First-principles data

Compound  Symmetry  Case  Functional  Remark  Result
Ga<sub>3</sub>AlNAs<sub>3</sub>  Pm, No. 6  (001) in-plane biaxial strain of +0.5%  r2SCAN meta-GGA  -  mean atomic volume 19.3 Å3/atom
ordered Hf<sub>0.5</sub>Ti<sub>2.5</sub>MoGa<sub>2</sub>  C2/m, No. 12  (001) in-plane biaxial strain of +2.4%  r2SCAN+SOC  -  mean atomic volume 16.6 Å3/atom
PbBrI  R-3m, No. 166  (0001) in-plane biaxial strain of -1%  rVV10  -  energy relative to the unstrained structure 0.643 meV atom⁻¹; average in-plane stress (tensile positive) -0.267 GPa
Lu<sub>3</sub>Zn<sub>2</sub>Ga  P4/mmm, No. 123  -  DFT (PBEsol)  -  mean atomic volume 20.2 Å3/atom
YScAu2Ge2  P3m1  -  DFT (PBEsol)  -  lowest optical phonon frequency at Γ (imaginary shown as negative) 70.64 1/cm
In2AlGa3P4Sb2  Cm  -  r2SCAN meta-GGA  -  mean density of states in a window of roughly ±0.4 eV centred on E<sub>F</sub> 0.044 states/eV per atom; highest zone-center phonon frequency of the computed cell 418.1 1/cm; E<sub>mix</sub> (ref. InGa<sub>2</sub>P<sub>2</sub>Sb and InAl<sub>2</sub>P<sub>2</sub>Sb, both Cm) 11.80 meV atom⁻¹
Al<sub>3</sub>B<sub>2</sub>N<sub>5</sub>  R3m, No. 160  -  DFT-LDA  -  calculated energy gap 2.98 eV
silver tetrafluoroborate (AgBF<sub>4</sub>)  Cmcm, No. 63  at the lattice parameters of NaBF<sub>4</sub>  r2SCAN+D3(BJ)-ATM  -  calculated minimum direct band gap 3.745 eV
ordered Ge<sub>0.5</sub>Sn<sub>0.5</sub>VC  P3m1, No. 156  at the lattice parameters of GeSi<sub>2</sub>C<sub>2</sub>Sn  PBEsol+DMFT  -  largest long-lived d-shell local moment in the paramagnetic state 0.548 μ_B; max. instantaneous d moment 1.935 μ_B; QP mass enhancement 1.471
Ag<sub>2</sub>ZnSiO<sub>4</sub>  I-42m, No. 121  -  r2SCAN+D3(BJ)-ATM  -  E<sub>form</sub> -1.58 eV/atom
ordered W<sub>0.5</sub>Mo<sub>0.5</sub>SiC<sub>2</sub>  P3m1, No. 156  -  PET-OMat-S (machine-learned potential)  -  Hill-averaged shear modulus G<sub>H</sub> 71.44 GPa; polycrystalline Young's modulus (Hill) 192.8 GPa; C<sub>11</sub> 335.1 GPa; C<sub>12</sub> 120.5 GPa; C<sub>13</sub> 145.7 GPa; C<sub>33</sub> 458.3 GPa
Ga2NP  Pmc21  -  DFT-LDA  -  calculated minimum direct band gap 0.226 eV
PtAu<sub>5</sub>  Cmmm, No. 65  (100) in-plane biaxial strain of -1.2%  DFT (PBEsol)  -  mean atomic volume 16.5 Å3/atom
CaPd<sub>2</sub>Al  Pmmn, No. 59  -  PET-OMat-S (machine-learned potential)  -  E<sub>form</sub> -0.76 eV/atom
ordered AlP<sub>0.25</sub>As<sub>0.5</sub>Sb<sub>0.25</sub>  R3m, No. 160  -  HSE06 hybrid DFT  -  electron band mass 0.32 m_e
ordered Ti<sub>2</sub>Mo<sub>0.5</sub>W<sub>0.5</sub>Al<sub>3</sub>  C2/m, No. 12  -  r2SCAN meta-GGA  -  mass density 5.613 g/cm^3; average nearest-neighbor distance ⟨d<sub>NN</sub>⟩ 2.702 Å; unit-cell parameter a 8.103 Å; lattice parameter b 8.408 Å; c lattice constant 5.859 Å; angle between the a and c axes of the conventional cell 110.2 °
CdIn<sub>2</sub>SiO<sub>6</sub>  R3, No. 146  (0001) in-plane biaxial strain of +1.5%  DFT (PBEsol)  -  lowest optical phonon frequency at Γ (imaginary shown as negative) 93.91 1/cm; mean electronic dielectric constant ε<sub>∞</sub> 4.872; directionally averaged long-wavelength refractive index 2.207; optical birefringence (extraordinary minus ordinary) -0.077
Ba<sub>3</sub>MgO  Pm-3m, No. 221  (001) in-plane biaxial strain of -1%  SevenNet-0 (machine-learned potential)  -  lowest optical phonon frequency at Γ (imaginary shown as negative) 50.63 1/cm
Ti2S3Te  P3m1  -  SevenNet-0 (machine-learned potential)  doubtful: it includes the strain energy of another functional's geometry  E<sub>form</sub> -1.17 eV/atom
SnPtS<sub>2</sub>Se<sub>2</sub>  C2/m, No. 12  -0.8% strain applied along the [001] axis  rVV10  -  lowest optical phonon frequency at Γ (imaginary shown as negative) 78.28 1/cm
LiAgAsCl6  C2  -  DFT (PBEsol)  -  lowest optical phonon frequency at Γ (imaginary shown as negative) 46.98 1/cm
HfZr<sub>2</sub>S<sub>6</sub>  P-31m, No. 162  -  rVV10  -  E<sub>form</sub> -1.70 eV/atom
InGa4As2Sb3  R3m  +0.75% uniaxial strain along [0001]  r2SCAN meta-GGA  -  lowest optical phonon frequency at Γ (imaginary shown as negative) 34.47 1/cm
ordered Mg<sub>0.5</sub>Cd<sub>0.5</sub>RhN  P4/mmm, No. 123  -  SG4  -  mean density of states in a window of roughly ±0.2 eV centred on E<sub>F</sub> 0.484 states/eV per atom
HgGeSe  P3m1, No. 156  -  PBEsol+D3(BJ)  doubtful: it includes the strain energy of another functional's geometry  E<sub>form</sub> -0.09 eV/atom
VAu5  P4/mmm  -  MACE-MPA-0 (machine-learned potential)  not the ground state  E<sub>form</sub> 0.00 eV/atom
CaZnGe  P6<sub>3</sub>mc, No. 186  pressurized to 0.5 GPa  DFT (PBEsol)  -  calculated energy gap 0.00 eV
SnSi11  Pmm2  on the lattice of GeSi11  HLE17  -  calculated energy gap 0.92 eV
Cs2SnCl5I  I4mm  -  PET-MAD-S 1.6+D3(BJ) (machine-learned potential)  -  E<sub>form</sub> -1.77 eV/atom
YRh<sub>2</sub>Ga<sub>3</sub>  P6/mmm, No. 191  -  DFT (PBEsol)  -  mean atomic volume 16.6 Å3/atom
NiInSn  I4/mmm, No. 139  -  r2SCAN meta-GGA  without LO-TO splitting  highest Γ-point phonon frequency 188 1/cm
NbSi<sub>2</sub>C<sub>3</sub>  P3m1, No. 156  -  DFT (PBEsol)  -  ρ × λ parallel to the c axis 16.42 10⁻¹⁶ Ω m²